Simulation summary

Crystal  Space group  Case  Functional  Remark  Formation energy E_f [eV]
CaAu2  Imma  neutral N interstitial, 24-atom cell, Ca-rich  OFR2  doubtful: it includes the strain energy of another functional's geometry  1.4
CaAu2In  Fm-3m  neutral Ca-on-Au antisite, 32-atom cell, from the pure elements  r2SCAN  doubtful  0.3
InAgCa2  No. 225  neutral antisite indium on the silver sublattice (In(Ag)), 32-atom supercell, elemental reference states  LDA  doubtful: it includes the strain energy of another functional's geometry  -0.8
Sn2Al3ZnCa3  No. 157  neutral missing aluminum atom (v(Al)), 27-atom supercell, elemental reference states  HSE06  doubtful: it includes the strain energy of another functional's geometry  0.8
NbSi4C5  No. 156  neutral missing silicon atom (v(Si)) (site 4 of 4), 70-atom supercell, elemental reference states  MACE-MPA-0 (machine-learned potential)  -  6.3
Ga12FeY4  No. 229  neutral yttrium interstitial (Y(i)), 34-atom supercell, elemental reference states  SevenNet-0 (machine-learned potential)  -  0.7
Pd4Mo  No. 87  neutral antisite molybdenum on the palladium sublattice (Mo(Pd)), 30-atom host supercell, Mo-rich regime  PBEsol  -  0.4
In3Al2P3As2  Imm2  neutral In-on-As antisite (next to 4 In), 30-atom cell, from the pure elements  PBEsol  -  2.2
TaWS2Se2  P3m1  neutral Se vacancy (next to 3 Ta), 24-atom cell, from the pure elements  r²SCAN+rVV10  doubtful: it includes the strain energy of another functional's geometry  2.4
GeSi3C3Sn  No. 156  neutral antisite silicon on the germanium sublattice (Si(Ge)) (site 1 of 2), 48-atom supercell, elemental reference states  r2SCAN  -  -0.3
In3Cu8Ag  No. 8  neutral missing indium atom (v(In)) (next to 3 Ag, 12 Cu and 1 In), 36-atom supercell, elemental reference states  MS0  doubtful: it includes the strain energy of another functional's geometry  1.8
Ga4In4PSb7  No. 6  neutral antisite phosphorus on the antimony sublattice (P(Sb)) (site 4 of 7), 32-atom supercell, elemental reference states  MS1  doubtful: it includes the strain energy of another functional's geometry  -0.1
Ga2IrSr2  No. 12  neutral gallium interstitial (Ga(i)), 30-atom supercell, elemental reference states  PET-OMat-S (machine-learned potential)  -  0.6
In2RaP2  No. 194  neutral phosphorus interstitial (P(i)), 30-atom supercell, elemental reference states  PBEsol  -  2.9
Sn7Ge6Si3  Pm  neutral Sn-on-Si antisite (site 1 of 3), 32-atom cell, from the pure elements  r2SCAN  -  -0.1
Ni4YbP2  No. 136  neutral missing nickel atom (v(Ni)), 28-atom supercell, elemental reference states  PBEsol  -  1.6
Hf3InN  Cmcm  neutral Hf vacancy (14-fold site), 30-atom cell, from the pure elements  PET-OMAD-S (machine-learned potential)  -  2.6
Al3In3P5Sb  No. 8  neutral missing phosphorus atom (v(P)) (site 1 of 5), 36-atom supercell, elemental reference states  MACE-MPA-0 (machine-learned potential)  -  3.2
La2Rh3Al  R-3m  neutral Rh-on-La antisite, 24-atom cell, from the pure elements  optB88-vdW  doubtful: it includes the strain energy of another functional's geometry  1.4
YGe2TaO8  No. 119  neutral missing germanium atom (v(Ge)) (site 1 of 2), 36-atom supercell, elemental reference states  r2SCAN  -  10.4
KHBrI  No. 6  neutral potassium interstitial (K(i)), 48-atom supercell, elemental reference states  LDA  doubtful: it includes the strain energy of another functional's geometry  0.1
AlIn5As6  No. 146  neutral missing arsenic atom (v(As)) (site 3 of 4), 48-atom supercell, elemental reference states  PBEsol  doubtful  2.1
Pd7Pt2  No. 162  neutral missing palladium atom (v(Pd)) (next to 10 Pd and 2 Pt), 27-atom host supercell, Pd-rich regime  r2SCAN  -  1.2
BaIn2Sb  P4mm  neutral Sb vacancy, 32-atom cell, from the pure elements  r2SCAN  -  1.9
ReSeTe  -  neutral Se vacancy (site 1 of 2) in a sheet, 36-atom cell, from the pure elements  r²SCAN+D3(BJ)  doubtful: it includes the strain energy of another functional's geometry  3.5
Ga2In2STe3  No. 160  neutral missing tellurium atom (v(Te)) (next to 6 In), 32-atom supercell, elemental reference states  LDA  doubtful: it includes the strain energy of another functional's geometry  1.8
Zr7C2N5  C2/m  neutral Zr vacancy (site 3 of 4), 42-atom cell, from the pure elements  HSE06  doubtful: it includes the strain energy of another functional's geometry  6.1
Zn6NbZr  No. 123  neutral missing zinc atom (v(Zn)) (next to 4 Nb and 8 Zn), 32-atom supercell, elemental reference states  r2SCAN  -  2.4
BiSnFe2O6  No. 146  neutral antisite bismuth on the tin sublattice (Bi(Sn)), 40-atom supercell, elemental reference states  r2SCAN  not the ground state  0.7
Sn3Ge7Si2  No. 5  neutral missing tin atom (v(Sn)) (next to 3 Ge and 1 Sn), 36-atom supercell, elemental reference states  optB88-vdW  doubtful: it includes the strain energy of another functional's geometry  0.4
SrCoGe2  R-3m  neutral Co vacancy, 32-atom cell, from the pure elements  PBEsol  -  0.9
Cr2ZnTe4  No. 227  neutral zinc interstitial (Zn(i)), 28-atom supercell, elemental reference states  r2SCAN  -  1.2